DFT results

Q: What does DFT (PBEsol) give for the (0001) surface of Ru3Ga (space group P63/mmc) (10.8 Å film)?
A: The surface formation energy is 1.92 J/m².

Q: What does DFT (PBE) give for the WMn2Sn (110) surface (space group Fm-3m) (8.6-Å-thick slab) (remark: doubtful)?
A: The surface formation energy is 1.92 J/m².

Q: What does MACE-MPA-0 (machine-learned potential) give for the (010) surface of Mo2C (space group Pbcn) (12.1 Å film)?
A: The surface formation energy is 2.95 J/m².

Q: What does PET-OMat-S (machine-learned potential) give for the Hf4CN (010) surface (space group Cmmm) (3.8-Å-thick slab)?
A: The surface formation energy is 1.91 J/m².

Q: What does DFT (PBE) give for the VSn2 (010) surface (space group Fddd) (7.1-Å-thick slab)?
A: The surface formation energy is 1.04 J/m².

Q: What does DFT (PBEsol) give for the ordered Zr0.5Ti0.5Si (100) surface (space group Pmn21) (3.7-Å-thick slab) (remark: doubtful: it includes the strain energy of another functional's geometry)?
A: The surface formation energy is 2.12 J/m².

Task: estimate the DFT (PBEsol) result for the (001) surface of PdSi (space group P4/nmm) (5.0 Å film) (remark: doubtful: it includes the strain energy of another functional's geometry).
Answer: surface formation energy 1.25 J/m²

Task: estimate the DFT (r2SCAN) result for the (010) surface of MoAl2 (space group Cmmm) (6.1 Å film) (remark: doubtful: it includes the strain energy of another functional's geometry).
Answer: surface formation energy 1.98 J/m²